Computed values

DFT-r2SCAN gives a free-standing (110) nanofilm (thickness 1.09 nm) of Ir (space group Fm-3m, cubic) (8-atomic-layer slab, ordered N adsorption on the top side at a coverage of 9.5 × 10¹⁴ atoms/cm²) (remark: the adsorbed layer is unstable against desorbing as molecules) a z(N) − z(highest film atom) of 0.060 Å and a d<sub>min</sub>(N_ads–Ir) of 1.93 Å. DFT-r2SCAN gives a free-standing (001) nanofilm (thickness 1.7 nm) of TiSi<sub>2</sub> (space group Fddd, orthorhombic) (cell axes a, b, c in order of increasing length, atomic layers: 8, adsorbate: ordered atomic N on the top side, areal density: 5.1 atoms/nm²) (remark: magnetic here, unlike the bulk, perhaps spuriously) a z(N) − z(highest film atom) of 0.82 Å and a d<sub>min</sub>(N_ads–Si) of 1.74 Å. DFT-r2SCAN predicts that a free-standing (100) nanofilm (thickness 0.76 nm) of Rh (space group Fm-3m, cubic) (4-atomic-layer slab, ordered N adsorption on the top side at a coverage of 6.9 × 10¹⁴ atoms/cm²) has a z(N) − z(highest film atom) of 0.67 Å and a d<sub>min</sub>(N_ads–Rh) of 2.02 Å. DFT-r2SCAN gives a free-standing (001) nanofilm (thickness 1.77 nm) of NbAs (space group I4<sub>1</sub>md, tetragonal) (12 atomic layers thick, inequivalent surfaces, Nb-terminated top covered by an ordered nitrogen overlayer at 8.3 atoms nm⁻²) a z(N) − z(highest film atom) of 0.97 Å and a d<sub>min</sub>(N_ads–Nb) of 1.99 Å.